Calculated properties

WC (P-6m2), free-standing 0.43 nm diameter [2-1-10] nanowire, 4 atoms per repeat, as W2C2 | r2SCAN (remark: not checked against measurements; partly reconstructed from the ideal cut) | excess energy with respect to bulk at 0 K: 2.513 eV per atom | excess energy normalized by the nominal surface area at 0 K: 4.11 J/m²